| Crystal | Space group | Case | Functional | Remark | Cl displacement from the ideal lattice site [Å] |
|---|---|---|---|---|---|
| diamond cubic Si | Fd-3m | point defect Cl(Si), net charge: +2, unpaired electrons: 1 | r2SCAN | its structure depends on the supercell's size | 0.30 |